Calculated properties

We ran DFT (LDA) on CrMoPt6 (P-6m2) and found that its density of states within about 0.2 eV of the Fermi energy is 1.235 states/eV per atom, its spin polarization near EF is 28.71 % and its largest local spin magnetic moment μ_spin is 2.604 μ_B.

We ran DFT-PBEsol on Ag2InF5 (Cmcm) (-0.5% equibiaxial strain in (010)) and found that its electron effective mass m* is 0.48 m₀.

When MgCrFe2B4 (Pmmm) is calculated with SevenNet-0 (machine-learned potential), the average volume per atom is 8.8 Å³/atom.

When CrMn2Ir3 (Amm2) (lattice parameters set to CrIr3Ru2 values) is calculated with DFT-PBEsol (remark: doubtful), the theoretical energy gap is 0.00 eV.

When Nb2PtAl3 (R-3m) is calculated with HSEsol+SOC, the average volume per atom is 15.3 Å³/atom.

When Hf5ZrAlAs2 (Amm2) is calculated with DFT-PBEsol, the formation energy per atom is -0.66 eV/atom.

We ran MS-PBEl on CaAg2PbSSe3 (P1) (remark: doubtful: it includes the strain energy of another functional's geometry) and found that its formation energy per atom is -0.51 eV/atom.

When ordered SrMgZn0.5Hg1.5Si2 (Cm) (ordered, space group Cm, 50% unlike pairs) is calculated with DFT-PBEsol, the average volume per atom is 21.3 Å³/atom.